At the DFT-r2SCAN level, Va_{Hf} in monoclinic hafnium dioxide (μ_tot(q = -1) = 1 μB, μ_tot(q = -2) = 0 μB, q = -2 in a metastable atomic configuration) (remark: one charge is never the lowest (negative U); from an extrapolated curve; such values missed their lab check) shows a ΔE_rel at q = -1, initial geometry q = -2 of 1.37 eV.